First-principles data

V2MnCo3Ga2 (Pn-3m) was studied in PBE, where its a-axis lattice constant equals 5.756 angstrom.